Crystal & Space group & System & Functional & Remark & Result & measured \\
\hline
(11-20) TaGe2 surface & P6_222 & 9.1 Å film & DFT (LDA) & doubtful: it includes the strain energy of another functional's geometry & E_surf 1.78 J/m² & - \\
α-CdP2 & - & phosphorus-site boron (site 2 of 2), 1 in 16 & RS-DDH & - & theoretical largest energy gap near the Fermi level 1.014 eV; theoretical energy gap between occupied and unoccupied states 1.014 eV & undoped CdP2 (phase not stated): band gap 2.02 eV \\
(1 0 0) NbCa2N3 surface & C2/c & 9.2 Å film & vdW-DF3-opt2 & doubtful: it includes the strain energy of another functional's geometry & E_surf 1.40 J/m² & - \\
Ti2GaC MAX phase & P63/mmc & - & PBEsol+DMFT & - & largest long-lived d-shell local moment in the paramagnetic state 0.005 μB; largest unscreened (instantaneous) d-shell local moment 1.549 μB & - \\